Computed values

crystal  symmetry  system  method  remark  formation energy [eV per atom]
monoclinic SnPbHg6Se6Te2  Pm  -  DFT (PBEsol)  -  -0.17
rhombohedral As2Sb2Te3  R-3m  -  hybrid DFT (HSE06)  doubtful: it includes the strain energy of another functional's geometry  0.00
TaNbAsBi  Cm  -  PET-MAD-S 1.6 (machine-learned potential)  -  -0.16
BaCuZnAl  R3m  -  DFT (r2SCAN)  -  -0.25
rhombohedral Sb5Ga3N4As4  R3m  -  DFT (r2SCAN)  -  0.29
orthorhombic CoNiAs  Pnma  -  DFT-LDA  doubtful: it includes the strain energy of another functional's geometry  -0.25
trigonal ZrW3S5Te3  P3m1  -  MACE-MPA-0 (machine-learned potential)  doubtful: it includes the strain energy of another functional's geometry  -0.60
In2Sb2STe5  -  2D form  DFT-LDA  doubtful: it includes the strain energy of another functional's geometry  -0.17